Computed values

rhombohedral TiSe2 (#166); r²SCAN+rVV10; Ti 3d orbital occupancy per atom: 2.7; occupied Ti 3d band center relative to the Fermi level: -3.03 eV; Se 4p orbital occupancy per atom: 4.5; occupied Se 4p band center relative to the Fermi level: -3.00 eV